Calculated properties

GaPdRuZr (I-4m2, no. 119) / LDA / density of states within about 0.2 eV of the Fermi level: 0.307 states/eV per atom / mean Fermi velocity: 6.198 10⁵ m/s
Pd<sub>2</sub>HfMg (Fm-3m, no. 225), ε<sub>biax</sub> = +2% in the (111) plane / r²SCAN / lattice constant a: 6.526 Å / density: 9.945 g/cm³ / mean distance to the nearest neighbour: 2.749 Å / shortest distance from Mg to its first shell of neighbours: 2.743 Å / longest distance from Mg to its first shell of neighbours: 2.853 Å / strain normal to the (111) plane: -1.787 %